DFT results

Within PBEsol ΔSCF on r2SCAN+rVV10 geometries, a Si atom (in H7NSi3; bonded to 3 H and N) of reacted trisilylamine (split into H7NSi3 (on Al and Ni) and 2 × H (on Ni)) on bare NiAl(110) (coverage 1.08 per nm²) (remark: not checked against measurements; other products may be lower) is found to have a Si 2p3/2 binding energy shift relative to Si bonded to 3 H and N in gas-phase SiH3(NSi2H6), with the work function of the adsorbate-free surface added of -1.35 eV.
Within binary-encounter-Bethe (BEB) theory on Hartree-Fock orbitals with an ωB97M-V threshold, gaseous Sn(OH)(acac) (name: (acetylacetonato)(hydroxo)tin) (remark: not checked against measurements) is found to have a total electron ionization cross section at 70 eV of 18.4 Å², a total electron ionization cross section at 100 eV of 18.2 Å², a total electron ionization cross section at 200 eV of 14.9 Å², a total electron ionization cross section at 500 eV of 8.93 Å² and a total electron ionization cross section at 1000 eV of 5.47 Å².